orthorhombic Ca2Cu2ZnGe3 in Amm2 by r2SCAN meta-GGA -> cell volume per atom 18.9 Å³/atom
monoclinic ordered CoSe0.5S1.5 in Pm, transition: Curie by PBE linear response -> Curie-Weiss temperature from linear response 425 K, width of the magnon spectrum calculated by linear response 355 meV